DFT results

Calculations on the reaction GeH3SiH3(g) + H* → SiH3* + GeH4(g) (exchange with a surface group; the molecule's Si atom gives one of its own H atoms to the leaving group, and takes the surface's) at a surface Ge atom on H-covered Ge(001)-2×1 (2.56 nm² supercell) with r2SCAN+rVV10 yield a d(Si–Ge) at the TS (bond formed) of 3.28 Å, a d(Si–H) at the TS (bond formed) of 2.31 Å, a d(H–Ge) at the TS (bond formed) of 1.55 Å, a d(Si–Ge) at the TS (bond cleaved) of 3.45 Å, a d(Si–H) at the TS (bond cleaved) of 2.24 Å and a d(Ge–H) at the TS (bond cleaved) of 1.56 Å.